DFT results

Calculations on the etch step (*O)3Si(SH) + HF(g) + H2O(g) → (*O)3SiF + H2O(g) + H2S(g) (HF replacing SH, with H2O as the proton's relay) on α-cristobalite SiO2(101) with 4.9 single silanols per nm² (1.63 nm² cell) with transition-state theory on RPBE//r²SCAN+rVV10 (remark: r2SCAN+rVV10 missed its lab check on barriers) yield a log10 of the rate constant of crossing the barrier in s⁻¹ (from the adsorbed state, 25 °C) of -11.6, a log10 of the rate constant of crossing the barrier in s⁻¹ (from the adsorbed state, 250 °C) of -1.6 and a log10 of the rate constant of crossing the barrier in s⁻¹ (from the adsorbed state, 600 °C) of 3.7.